Calculated properties

initially clean (100) surface of ZrN after 7.2 N per nm² have each been replaced by 2 O, reaction N(surface) + O2(g) → 2 O(surface) + 1/2 N2(g), surface unit cell of 0.84 nm² / rev-vdW-DF2//r2SCAN+rVV10 (remark: not checked against measurements; a rebuilt layer, which a real surface needn't reach) / mean reaction energy (from zero up to this coverage) -6.73 eV
initially bare CoSi2(111), ending in a Si-Co-Si trilayer, after adsorbing 16.4 N per nm², reaction N(g) → N(surface), 1.10 nm² cell / r2SCAN+rVV10 (remark: not checked against measurements; a rebuilt layer, which a real surface needn't reach; r2SCAN+rVV10's magnetism here may be an artefact) / mean reaction energy (from zero up to this coverage) -6.18 eV